Computed values

[r2SCAN+rVV10] lithium substituting for aluminum at the 180-degree domain wall on (11-20) in wurtzite AlN, inversion domain boundary of armchair type, q = -2, areal defect density 1/(107 Å²): d_min(Li) at the lowest-energy domain-wall site = 1.95 Å, net atomic charge of Li from Bader analysis, most stable site at the DW = 0.87 e, d_min(Li) in the preferred domain = 2.02 Å, Bader partial charge of the lithium atom in its preferred domain = 0.87 e